When Ca3Ni2O5 (space group Cmmm, no. 65) is calculated with DFT-PBEsol, the DOS near EF (about ±0.2 eV) is 0.479 states/eV per atom, the spin polarization around the Fermi energy is -42.36 % and the largest atomic spin magnetic moment is 0.232 Bohr magnetons. We ran LAK on VZnGa2 (space group I-4m2) (+1.2% uniaxial strain along [001]) and found that its DOS near EF (about ±0.2 eV) is 0.408 states/eV per atom and its average band velocity magnitude at EF is 4.438 10⁵ m/s. When ordered Hf0.5Ti0.5NiSi (space group Amm2, no. 38) ((001) in-plane biaxial strain of +3%) is calculated with DFT (r2SCAN), the E_strain is 15.72 meV/atom and the ⟨σ∥⟩ (tension positive) is 5.673 GPa. When Cs2SnBr4I2 (space group I4/mmm, no. 139) is calculated with DFT-PBEsol, the conduction-band effective mass is 0.28 m0. We ran hybrid DFT (HSE06) on a sheet of W2S3Te and found that its theoretical energy band gap is 2.14 eV. We ran rev-vdW-DF2 on IrGe (space group P213, no. 198) and found that its DOS near EF (about ±0.2 eV) is 0.185 states/eV per atom. We ran hybrid DFT (HSE06) on LuNbSe4 (space group C2/c, no. 15) (under biaxial strain of +1% in the (001) plane, other dimensions fixed) and found that its theoretical smallest direct gap is 0.753 eV. We ran PET-MAD-S 1.6 (machine-learned potential) on Sn4AlC2Se (space group P-6m2, no. 187) and found that its K0 is 67 GPa. We ran DFT-PBEsol on Hf4Al3 (space group P6/mmm, no. 191) ((0001) in-plane biaxial strain of +3%) and found that its DOS near EF (about ±0.2 eV) is 0.426 states/eV per atom, its E_strain is 27.33 meV/atom and its ⟨σ∥⟩ (tension positive) is 7.505 GPa. When MgSnF6 (space group R-3) (at 10 GPa) is calculated with evGW0@r²SCAN, the theoretical smallest direct gap is 10.54 eV. When C7H7NO2Se4 (space group P21/c, no. 14) is calculated with rMS-RPBEl, the hole eff. mass (directional harmonic avg.) is 2.747 m0. When Fe5GaSn2 (space group I4/mmm, no. 139) is calculated with DFT-PBEsol (remark: doubtful), the magnetocrystalline anisotropy energy E_MCA (positive favors an easy axis) is -0.160 meV/atom and the magnetocrystalline anisotropy energy density (positive for an easy axis) is -1.952 MJ/m³. When Cs6H4ClF (space group C2/m, no. 12) is calculated with DSH, the theoretical energy band gap is 5.61 eV. We ran DFT (r2SCAN) on an ultrathin sheet of SnS2 and found that its E_vac − E_CBM is 5.15 eV. When ScRh2CuB (space group P4/mmm, no. 123) is calculated with DFT-PBEsol, the calculated density is 8.159 g/cm^3, the nearest-neighbor distance averaged over all atoms is 2.178 Å, the lattice parameter a is 4.089 Å, the c is 3.957 Å and the mean distance d_avg of the 2 nearest atoms from the Cu site is 1.978 Å. We ran vdW-DF on Ta2Cd (space group I4/mmm, no. 139) and found that its DOS near EF (about ±0.2 eV) is 1.194 states/eV per atom and its average band velocity magnitude at EF is 3.129 10⁵ m/s.